{"formula": "trigonal In4Al2N5P", "sg": "P3m1, #156", "case": "O at the N position (site 5 of 5), 1 in every 15 substituted", "xc": "PBEsol", "remark": "doubtful", "energy of substitution [eV]": -1.98}
{"formula": "cubic Sc2O3", "sg": "Ia-3", "case": "Br substituting for O, 1 in 24", "xc": "PBEsol", "energy of substitution [eV]": 6.29}
{"formula": "chalcopyrite CuBSe2", "sg": "I-42d", "case": "S substituting for Se, 1 in 16", "xc": "HSE06", "energy of substitution [eV]": -0.37}
{"formula": "rhombohedral Al4Zr2C5", "sg": "R-3m, #166", "case": "Pb at the Zr position, 1 in every 6 substituted", "xc": "HSE06", "remark": "doubtful: it includes the strain energy of another functional's geometry", "energy of substitution [eV]": 7.45}
{"formula": "AlSnO3", "sg": "P-31m", "case": "Zn substituting for Al, 1 in 6", "xc": "PET-OMat-S+D3(BJ) (machine-learned potential)", "energy of substitution [eV]": 5.91}
{"formula": "cubic Ti3AuH3", "sg": "Pm-3n, #223", "case": "Sb at the Au position, 1 in every 4 substituted", "xc": "PET-MAD-S 1.6 (machine-learned potential)", "energy of substitution [eV]": -0.27}
{"formula": "B2 RuAl", "sg": "Pm-3m, #221", "case": "Li at the Al position, 1 in every 16 substituted", "xc": "HSE06", "energy of substitution [eV]": 3.20}
{"formula": "La2ScPd4Sb3", "sg": "C222", "case": "Y substituting for La, 1 in 6", "xc": "HSE06", "energy of substitution [eV]": 0.46}
{"formula": "rhombohedral Al6Ge5", "sg": "R-3c, #167", "case": "Pd at the Ge position (4-fold site), 1 in every 20 substituted", "xc": "r2SCAN", "energy of substitution [eV]": 0.30}
{"formula": "hexagonal CoWP2", "sg": "P63/mmc, #194", "case": "Ni at the Co position, 1 in every 8 substituted", "xc": "r2SCAN", "energy of substitution [eV]": -0.05}
{"formula": "trigonal HfZr3Sn2N2", "sg": "P3m1, #156", "case": "Ti at the Zr position (site 1 of 3), 1 in every 12 substituted", "xc": "PBEsol", "energy of substitution [eV]": 0.26}
{"formula": "SrAgP", "sg": "P63/mmc", "case": "Cs substituting for Sr, 1 in 18", "xc": "HSE06", "remark": "doubtful", "energy of substitution [eV]": 2.56}
{"formula": "wurtz-stannite Cu2ZnSiS4", "case": "Cr at the Zn position, 1 in every 4 substituted", "xc": "PBEsol", "energy of substitution [eV]": 1.39}
{"formula": "stannite Cu2HgSiTe4", "sg": "I-42m", "case": "Ge substituting for Si, 1 in 5", "xc": "SevenNet-l3i5 (machine-learned potential)", "energy of substitution [eV]": -0.04}
{"formula": "hexagonal IrB", "sg": "P63/mmc, #194", "case": "Al at the B position, 1 in every 16 substituted", "xc": "HSE06", "remark": "doubtful: it includes the strain energy of another functional's geometry", "energy of substitution [eV]": 0.84}
{"formula": "cubic ScRhNiZn", "sg": "F-43m, #216", "case": "Pd at the Ni position, 1 in every 8 substituted", "xc": "r²SCAN+rVV10", "energy of substitution [eV]": -0.84}